Calculated properties

Cu3SrGe4O12 in Im-3 was studied in r²SCAN+U, where its shear modulus equals 138 GPa and its E equals 346 GPa. Within r2SCAN, Cu2CoSnS4 in I-42m is found to have a phonon mean free path at which the normalized cumulative κL reaches 0.5 (BTE with r2SCAN, T = 300 K) of 159.3 nm and a four-phonon (4ph) share of scattering among the phonons responsible for heat transport at 300 K from the Peierls–Boltzmann equation in r2SCAN of 15.0 %. Ge2Te3 in P-31m was studied in Boltzmann equation in r²SCAN+rVV10, where its ratio of coherence conductivity κc to total lattice thermal conductivity κL at 300 K (BTE with the r2SCAN functional) equals 6.20 % and its mean relative phonon linewidth at 300 K (BTE, r2SCAN) equals 2.64 %. SiSe2 in P-3m1 was studied in QSGW, where its calculated E_gap equals 1.65 eV. When SiSe2 (phase not stated) is measured, the band gap is 2.4 eV. Within r²SCAN+U, Ca2Mo3O8 in P-1 (remark: the magnetic order is undecided) is found to have a net magnetic moment μ of 0.15 μ_B/atom. GdFeO3-type MnBiO3 was studied in r²SCAN+U (remark: without scattering by spins), where its κL along a at 300 K (BTE, r2SCAN+U) equals 1.87 W/mK, its b-axis κL at 300 K from the phonon BTE with r2SCAN+U equals 2.56 W/mK, its phonon thermal conductivity in the c direction at 300 K from the BTE with r2SCAN+U force constants equals 1.59 W/mK, its lattice thermal conductivity along the most conductive direction at 300 K (BTE, r2SCAN+U) equals 2.56 W/mK and its r2SCAN+U BTE mean phonon thermal conductivity at 300 K neglecting phonon-isotope scattering equals 2.01 W/mK. Within r2SCAN, the actinium iridium oxide Ac5Ir2O12 in C2/m is found to have a crystallographic density Dx of 8.91 g/cm³, an energy relative to competing phases of -24 meV per atom and a cohesion energy of 6.24 eV atom⁻¹. CsCl-type AlDy was studied in PBEsol, where its intrinsic resistivity at 300 K equals 22.0 micro-ohm cm. Within Boltzmann equation in the hybrid HSE06, Sc2SiTe in I4_1/amd (temperature: 300, grain: 20) is found to have an average phonon linewidth as a percentage of frequency at 300 K from a BTE calculation at the HSE06 level of 1.23 % and a wave-like tunneling fraction of κL at 300 K from the Boltzmann transport equation with HSE06 of 1.70 %. Hf6IrSb2 in P-62m was studied in Ziman's formula (on r²SCAN's electron-phonon coupling, with PBEsol's spin-orbit correction), where its r2SCAN phonon-limited temperature coefficient of resistivity α at 300 K with any correction for spin-orbit coupling equals 0.346 % per K. Within r2SCAN, intermetallic Ce3Al in Pm-3m is found to have a ΔHf of -0.23 eV atom⁻¹. In experiments on Ce3Al (P63/mmc), the formation enthalpy is -22 kcal/mol, or -0.239 eV/atom (298 K). Within PBEsol, harmonic, intermetallic CeNiIn in P-62m (element: Ni) is found to have a lowest zone-centre optic phonon wavenumber calculated with PBEsol (negative when imaginary) of 85 cm^-1, a highest zone-centre vibrational frequency in PBEsol neglecting LO–TO splitting of 218 cm^-1, a PBEsol-calculated frequency of the lowest-lying cell-doubling phonon (negative for an unstable mode) of 46 cm^-1, a most negative imaginary-mode wavenumber calculated with the PBEsol functional (0 if none) of 0 cm^-1, an upper edge of the PBEsol phonon spectrum of 233 cm^-1 and an average phonon frequency (PBEsol) of 121 cm^-1.